DFT results

Compound	Symmetry	Case	Method	Defect formation energy [eV]
Y2OS2	P21/c, no. 14	neutral S vacancy (V_S), Wyckoff position 4e at (0.42, 0.22, 0.47), S-rich limit	DFT (r2SCAN)	4.7
Zr2NiP	P21/m	neutral Ni vacancy, Ni-rich	DFT (r2SCAN)	1.8
Co6Mo6C	Fd-3m, no. 227	neutral C vacancy (V_C), C-rich	DFT (r2SCAN)	2.3
Tb5Ru19P12	P-62m	neutral P vacancy, site 3f at 0.81 0 0, P-rich	DFT (r2SCAN)	4.7
PdCuP2O7	C2/c, no. 15	neutral Cu vacancy (V_Cu), Cu-rich	DFT (r2SCAN)	4.2
InOF	Fddd	neutral F vacancy, F-rich	DFT (r2SCAN)	4.1
Sr2NiMoO6	I4/m	neutral O vacancy, site 8h at 0.22 0.29 0, O-rich	r²SCAN+U	4.6
RhTiSi	Pnma, no. 62	neutral Si vacancy (V_Si), Si-rich	DFT (r2SCAN)	3.4
BaTa2O6	P-31m	neutral Ta vacancy, Ta-rich	DFT (r2SCAN)	15.1
BiLaO4	P21/c, no. 14	neutral O vacancy (V_O), Wyckoff position 4e at (0.43, 0.1, 0.81), O-rich limit	DFT (r2SCAN)	1.4
Heusler AlPd2Sc	Fm-3m, no. 225	neutral Pd vacancy (V_Pd), Pd-rich	DFT (r2SCAN)	1.5
Ni3MgB2	P6422, no. 181	neutral Ni vacancy (V_Ni), Wyckoff position 3d at (0.5, 0, 0.5), in the Ni-rich limit	DFT (r2SCAN)	2.1
SrAlO4B	Pccn, no. 56	neutral Sr vacancy (V_Sr), Sr-rich	DFT (r2SCAN)	10.3
orthorhombic Cu3AsS4	-	neutral S vacancy (V_S), Wyckoff position 2a at (0, 0.16, 0.37), S-rich limit	DFT (r2SCAN)	0.9
TbS2	P21/c, no. 14	neutral Tb vacancy (V_Tb), Tb-rich	DFT (r2SCAN)	7.2
tetragonal tungsten bronze Nb5Ba3O15	-	neutral O vacancy (V_O), Wyckoff position 2d at (0, 0.5, 0), in the O-rich limit	DFT (r2SCAN)	5.4